Calculated properties

r²SCAN gives the (100) surface of HgSc2Se4 (Fd-3m) a surface formation energy of 0.47 J m-2.

r²SCAN gives the (010) surface of MgCuAl2 (Cmcm) a surface formation energy of 1.15 J m-2.

r²SCAN+U predicts that the (100) surface of Mg7MnO8 (Fm-3m) has a surface formation energy of 1.02 J m-2.

r²SCAN gives the W6NbMnSr24N32(110) surface (No. 8) (spin-restricted) (remark: may be polar) a surface formation energy of 1.03 J m-2.

r²SCAN predicts that the ordered Ta0.4Nb0.6Re(111) surface (No. 123) has a surface formation energy of 3.44 J m-2.

r²SCAN+rVV10 gives the Al3CuPN5(601) surface (No. 20) (remark: may be polar) a surface formation energy of 2.74 J m-2.

r²SCAN predicts that the PtRhSb(210) surface (No. 62) has a surface formation energy of 1.14 J m-2.

r²SCAN+rVV10 predicts that the Zn2Cd3Mg3S8(21-31) surface (No. 160) has a surface formation energy of 0.82 J m-2.

r²SCAN+rVV10 predicts that the CoEr3I3(201) surface (No. 11) (spin-restricted) has a surface formation energy of 0.29 J m-2.

r²SCAN gives the HfScLaSrO6(11-2) surface (No. 7) a surface formation energy of 1.35 J m-2.

r²SCAN+U+rVV10 gives the FeN2O6(010) surface (No. 14) a surface formation energy of 0.43 J m-2.

r²SCAN gives the Zn4Mg2La(101) surface (No. 139) a surface formation energy of 0.94 J m-2.

r²SCAN+rVV10 predicts that the (010) surface of Be2TeSe (Pca21) has a surface formation energy of 0.59 J m-2.

r²SCAN predicts that the (31-2) surface of TaW3B4 (Cm) has a surface formation energy of 2.70 J m-2.

r²SCAN predicts that the (10-13) surface of ScHfRe3Al (P63mc) has a surface formation energy of 2.67 J m-2.

r²SCAN gives the Ta15BiAg16O48(10-11) surface (No. 148) (remark: may be polar) a surface formation energy of 1.13 J m-2.

r²SCAN gives the (11-20) surface of Pt3Ag2Au3B (P-62m) (remark: perhaps lowered by a distortion) a surface formation energy of 0.88 J m-2.

r²SCAN+U gives the VSiO3(01-12) surface (No. 148) a surface formation energy of 1.44 J m-2.

r²SCAN predicts that the (211) surface of B2 PdCu (Pm-3m) has a surface formation energy of 1.81 J m-2.

r²SCAN gives the (110) surface of CsAlSe2 (C2/c) a surface formation energy of 0.32 J m-2.

r²SCAN predicts that the Ga5InPt3(051) surface (No. 44) has a surface formation energy of 0.98 J m-2.

r²SCAN predicts that the TiHf3O2N4(111) surface (No. 73) has a surface formation energy of 1.27 J m-2.

r²SCAN predicts that the CoFeP(11-21) surface (No. 189) has a surface formation energy of 1.64 J m-2.

r²SCAN predicts that the IrHfGe(210) surface (No. 62) has a surface formation energy of 1.75 J m-2.